According to r²SCAN, a (103)-oriented surface of Zr2Ge (I4/mcm, No. 140) has a surface energy per unit area of 2.12 J m-2.
At the r²SCAN level, a (011)-oriented surface of Rh5NbTi6 (Immm, No. 71) shows a surface energy per unit area of 2.26 J m-2.
At the r²SCAN level, a (102)-oriented surface of Cu4KSe3 (P4/mmm, No. 123) shows a surface energy per unit area of 0.25 J m-2.
According to r²SCAN, a (110)-oriented surface of Zn5Ir3 (Cmmm, No. 65) has a surface energy per unit area of 1.65 J m-2.
At the r²SCAN level, a (114)-oriented surface of Ir2Nb (I41/amd, No. 141) shows a surface energy per unit area of 2.69 J m-2.
At the GGA-PBEsol level, the (100) surface of TiTa8 (I4/mmm) shows a surface energy per unit area of 2.52 J m-2.
At the r²SCAN level, a (101)-oriented surface of AlAg6Li2 (P42/mnm, No. 136) shows a surface energy per unit area of 0.98 J m-2.
According to r²SCAN, a (10-12)-oriented surface of YRbTe2 (P63/mmc, No. 194) has a surface energy per unit area of 0.39 J m-2.
At the r²SCAN level, the (101) surface of Fe3Ir13 (Amm2) shows a surface energy per unit area of 2.87 J m-2.
At the r²SCAN level, a (010)-oriented surface of Mo3Nb8CrO32 (P1, No. 1) (spin-unpolarized) (remark: may be polar) shows a surface energy per unit area of 0.66 J m-2.
According to r²SCAN, a (103)-oriented surface of W2Nb3Ta8 (P-1, No. 2) has a surface energy per unit area of 2.64 J m-2.
According to r²SCAN, a (100)-oriented surface of pyrite-type platinum diphosphide has a surface energy per unit area of 1.60 J m-2.
According to r²SCAN, a (0001)-oriented surface of InScS2 (P63/mmc, No. 194) has a surface energy per unit area of 0.07 J m-2.
At the r²SCAN level, a (20-21)-oriented surface of SnIrEr (P-62m, No. 189) shows a surface energy per unit area of 1.38 J m-2.
At the r²SCAN level, a (100)-oriented surface of AlCo4Fe3 (P4/mmm, No. 123) shows a surface energy per unit area of 2.65 J m-2.
According to r²SCAN, the (01-11) surface of Sc4Se3S (P-3m1) has a surface energy per unit area of 0.93 J m-2.
At the r²SCAN level, a (100)-oriented surface of calcium tellurite (P21, No. 4) shows a surface energy per unit area of 0.25 J m-2.
According to r²SCAN, a (13-1)-oriented surface of Al3GaW3Ge2 (C2, No. 5) has a surface energy per unit area of 1.92 J m-2.
At the r²SCAN+rVV10 level, a (11-1)-oriented surface of C6O2N4F6 (P21/c, No. 14) shows a surface energy per unit area of 0.12 J m-2.
At the r²SCAN level, the (10-2) surface of SrLaZnRuO6 (P21) shows a surface energy per unit area of 1.25 J m-2.
According to r²SCAN, a (100)-oriented surface of ordered Mg0.2Zn0.8O (Cmc21, No. 36) has a surface energy per unit area of 1.20 J m-2.
According to r²SCAN, the (10-1) surface of Ga2AlAsSe3 (Cm) has a surface energy per unit area of 0.52 J m-2.
At the r²SCAN level, a (212)-oriented surface of Al24Ti7Sc (P4/mmm, No. 123) shows a surface energy per unit area of 1.81 J m-2.
At the r²SCAN+rVV10 level, a (12-32)-oriented surface of PtICl (R-3m, No. 166) shows a surface energy per unit area of 0.18 J m-2.
According to r²SCAN+rVV10, a (001)-oriented surface of In3NaAs2Se2 (P-4m2, No. 115) (remark: may be polar) has a surface energy per unit area of 0.88 J m-2.
According to r²SCAN, a (110)-oriented surface of B2 AlDy has a surface energy per unit area of 1.18 J m-2.
At the GGA-PBEsol level, the (100) surface of YMoC2 (Pnma) shows a surface energy per unit area of 2.22 J m-2.
According to r²SCAN, a (100)-oriented surface of Ga4Y2Ba6O15 (P2/c, No. 13) (remark: perhaps lowered by a distortion) has a surface energy per unit area of 0.98 J m-2.
According to r²SCAN, a (111)-oriented surface of In7AgRb2 (P4mm, No. 99) has a surface energy per unit area of 0.49 J m-2.
At the r²SCAN level, a (111)-oriented surface of CuZrGe2 (P4/nmm, No. 129) shows a surface energy per unit area of 1.48 J m-2.
According to r²SCAN+rVV10, a (101)-oriented surface of defect chalcopyrite mercury indium selenide has a surface energy per unit area of 0.51 J m-2.
According to r²SCAN+rVV10, a (010)-oriented surface of In2AgAsS2 (Cc, No. 9) has a surface energy per unit area of 0.61 J m-2.